Compound & Space group & System & Theory & Remark & E_vac − E_VBM [eV] \\
\hline
MgAl2Se4 & - & sheet & HISS & - & 5.82 \\
Pb3O4 & Pbam, #55 & (100)-oriented surface, 10.2-Å-thick slab & DFT-LDA & - & 6.60 \\
Ga6Te4SeS & Cm, #8 & atomically thin sheet, layer count 2 & rVV10 & doubtful & 5.37 \\
GaAl3BAs5 & R3m, #160 & (11-20)-oriented surface, 7.8-Å-thick slab & r2SCAN meta-GGA & - & 5.38 \\
β-NaBH4 & P42/nmc, #137 & (110)-oriented surface, 9.0-Å-thick slab & HSE06 hybrid DFT & - & 7.96 \\
BeZn4S5 & I-4m2, #119 & (100)-oriented surface, 7.4-Å-thick slab & r2SCAN meta-GGA & - & 6.29 \\
Hg2STe & I-42d, #122 & (110)-oriented surface, 6.6-Å-thick slab & N12-SX & - & 5.42 \\
KZrSe2F & P21/m, #11 & (010)-oriented surface, 7.7-Å-thick slab & HLE16 & - & 6.64 \\
RbPtO6I & P312, #149 & (11-20)-oriented surface, 5.2-Å-thick slab & DFT (PBEsol) & - & 5.88 \\
BaV2CoO8 & P-3, #147 & (11-20)-oriented surface, 7.7-Å-thick slab & r2SCAN meta-GGA & - & 6.79 \\
Cs2InCrI6 & Fm-3m, #225 & (110)-oriented surface, 8.3-Å-thick slab & HISS & not the ground state & 6.48 \\
Ga2Al3As5 & Cm, #8 & (010)-oriented surface, 6.0-Å-thick slab & r²SCAN+D3(BJ) & - & 5.47 \\